Computed values

PBE run on SrZrNb2O8 (C2, No. 5), As-on-O substitution (site 1 of 4), 6.25% As (remark: doubtful) finished: average distance from the dopant atom to the nearest neighboring atom = 1.936 Å
PBE run on beta-divanadium hydride (C2/m, No. 12), Bi-on-vanadium substitution, 1 in 24 finished: average distance from the dopant atom to the nearest neighboring atom = 2.759 Å, change in cell volume per atom = 4.748 %
PBEsol run on Cd2AsBr (P3m1, No. 156), Sb-on-Cd substitution (4-fold site), 1 in 18 finished: average distance from the dopant atom to the nearest neighboring atom = 2.618 Å, change in cell volume per atom = 0.758 %
PBEsol run on Na3NO3 (I4cm), F substituting for O (2-fold site), 8.33% F finished: average distance from the dopant atom to the nearest neighboring atom = 2.219 Å, change in cell volume per atom = 2.361 %
PBEsol run on Cs2PtF6 (Fm-3m), O substituting for F, 16.7% O finished: average distance from the dopant atom to the nearest neighboring atom = 1.860 Å, change in cell volume per atom = -0.454 %
PBEsol run on KBe2BO3F2 (R32, No. 155), As-on-O substitution, 1 in 12 finished: average distance from the dopant atom to the nearest neighboring atom = 1.977 Å, change in cell volume per atom = 9.191 %
PBEsol run on ordered Sn0.5Si0.5O2 (P2, No. 3), N-on-O substitution (site 5 of 6), 4.17% N finished: average distance from the dopant atom to the nearest neighboring atom = 1.769 Å, change in cell volume per atom = -1.514 %
PBE run on ordered W0.5Mo0.5O3 (P4/n, No. 85), H-on-O substitution (next to 1 Mo), 1 in 24 finished: average distance from the dopant atom to the nearest neighboring atom = 1.769 Å
PBEsol run on Al2CS (P3m1, No. 156), Ga-on-Al substitution (4-fold site), 1 in 18 (remark: doubtful) finished: average distance from the dopant atom to the nearest neighboring atom = 1.957 Å
PBE run on NaLiGaH2 (I4mm, No. 107), Zn-on-Ga substitution, 1 in 5 (remark: doubtful) finished: average distance from the dopant atom to the nearest neighboring atom = 1.856 Å